DFT results

Task: estimate the PBEsol result for the solute element Co at the (111)-oriented free surface of Pt (Fm-3m, No. 225) (vicinal (332) face without reconstruction, 12.8 Å terraces separated by close-packed B ledges (triangular microfacets), one ledge-attached Co adatom per 8.3 Å of ledge).
Answer: magnetic moment on the Co atom 2.1 μ_B